| compound | case | method | remark | result |
|---|---|---|---|---|
| AlN | Zr(Al)-Zr(Al), charge -2, atom: N with 2 Al at 1.78 Å and 2 Zr at 2.10 to 2.26 Å, 2.1 Å from the defect | r2SCAN ΔSCF | such values missed their lab check | ΔBE(N 1s) vs. defect-free bulk -2.37 eV; initial-state contribution to the N 1s core-level shift relative to the perfect crystal -1.94 eV; final-state contribution to the N 1s core-level shift relative to the perfect crystal -0.43 eV |
| silanol-terminated SiO2 (α-cristobalite, (101) face) with 4.9 single ≡Si–OH sites per nm² | N atom (in C8H17CoN2; bonded to 2 C and Co; accepting an H bond from O; one of 2 alike) of the adsorbed product of the step O-H* + Co(iPr-amd)2 → O-Co(iPr-amd)* + HiPr-amd (iPr-amd = N,N'-diisopropylacetamidinato), θ = 0.61 nm⁻² | HSE06 ΔSCF on r2SCAN+rVV10 geometries | not checked against measurements; the product may have lower forms | nitrogen 1s core-electron binding energy shift (ΔCEBE) from N bonded to 3 H in gaseous NH3 -2.24 eV |